Calculated properties

compound	method	remark	theoretical Tauc gap [eV]	refractive index at 633 nm
amorphous Al64Ca36 oxide	r²SCAN with HSE06's shift	a learned potential made the glass	5.43	1.690